Calculated properties

Within ωB97M-V//r2SCAN+rVV10, the reaction O-H* + MoO2Cl2 → O-MoOCl2(OH)* on a-Ta$_2$O$_5$ with an OH site density of 4.7 sites/nm² (surface cell area 1.27 nm²) (remark: r2SCAN+rVV10 missed its lab check on barriers; a lower path may exist; a proton moves first, over the path's highest saddle; includes a surface proton's move; one patch of a glass that a learned potential made; other bonds change too; the slab has a lower form) is found to have a surface reaction barrier starting from the adsorbed state of 0.26 eV.

Within scalar-relativistic r2SCAN, an isolated neutral He–Be atom pair (state: lowest found, ratio: interaction energy / unscreened nuclear repulsion energy) (remark: not checked against measurements) is found to have a screening function at r = 0.25 Å of 0.393, a screening function at r = 0.3 Å of 0.343, a screening function at r = 0.35 Å of 0.296, a screening function at r = 0.4 Å of 0.254, a screening function at r = 0.45 Å of 0.217 and a screening function at r = 0.5 Å of 0.183.

the gas-phase reaction V(NiPr2)4 → V(NHiPr)(NiPr2)3 + propene was studied in PBE0-D3(BJ) (remark: not checked against measurements), where its ΔrH(298 K) equals 29.6 kJ/mol and its reaction entropy change at 298 K, 1 bar equals 206 J/(mol K).

Within harmonic transition-state theory on RPBE//rev-vdW-DF2, the reaction Ru(EtCp)* + H* → Ru* + EtCpH* on Ru(10-11) (EtCpH: 1-ethylcyclopentadiene) (remark: the saddle is only one stage's, and another may be higher; DFT didn't follow the whole path) is found to have a 200 °C forward rate constant per site at unit coverages, log10(k/s⁻¹) of -18.6, a 300 °C forward rate constant per site at unit coverages, log10(k/s⁻¹) of -13.3, a 400 °C forward rate constant per site at unit coverages, log10(k/s⁻¹) of -9.6 and a lg(k$_{rev}$/s⁻¹) at 300 °C, site-normalised, unit coverages of -1.6.

Within rev-vdW-DF2//r2SCAN+rVV10, the ligand transfer O* + SF4 → O-SF3* + F*, which hands F to a top Si atom (originally bonded to 4 O) on amorphous SiO$_2$ (1.4 free OH per nm²) (1.45 nm² supercell) (remark: not checked against measurements; one patch of a glass that a learned potential made; other bonds change too; the site is in a strained three-membered ring; the surface is metastable, as it has a lower form) is found to have a reverse activation barrier, E$_a$,rev of 1.66 eV.

Within ωB97M-V/C-PCM//B3LYP-D4 with no outer waters, the aqueous equilibrium [Cr(H2O)6]³⁺ + C3H3N2⁻ ⇌ [Cr(C3H4N2)(OH)(H2O)4]²⁺ + H2O (ligand, in any protonation state: pyrazole) (remark: the same calculation in ωB97M-V/SMD missed its lab check) is found to have a log₁₀ K$_{bind}$ (25 °C) of 37.2.

Within r2SCAN+rVV10, one Pt atom on free-standing monolayer 1T-PtS2 with two S vacancies, one in each face and as close as they can be (where it lands) is found to have a QTAIM charge of Pt of -0.06 e, a site-projected moment of Pt (Hirshfeld scheme) of 0.00 μ_B, a net spin magnetization of 0 μ_B and a shortest Pt–Pt interatomic distance of 2.53 Å.

Within HSE06 on r2SCAN geometries, an O atom (bonded to 1 In and 3 Zn; 3.36 Å from the defect) at an O vacancy (charge +2; the missing O was bonded to 2 In and 2 Zn; nearest metals Zn at 2.2 Å, In at 2.4 Å, In at 2.4 Å, Ga at 3.0 Å and Zn at 3.5 Å) in InGaZnO$_4$ (amorphous) (remark: such values missed their lab check; a learned potential made the glass; includes a lasting rearrangement of the glass) is found to have a ¹⁷O NMR quadrupolar coupling parameter C_Q of 4.47 MHz.